Task: estimate the r2SCAN+U result for monoclinic NbVF6 in P2/c.
Answer: net spin moment 0.50 μB/atom

Q: What does r2SCAN+rVV10 give for triclinic LaSc2NbS6 in P-1?
A: The calculated Eg^dir is 0.35 eV.

Task: estimate the r2SCAN+rVV10 result for monoclinic Pt2ScInTe5 in C2/m.
Answer: net spin moment 0.00 μB/atom

Task: estimate the HSE06 result for tetragonal CdGaAlS4 in I-4.
Answer: calculated band gap 3.54 eV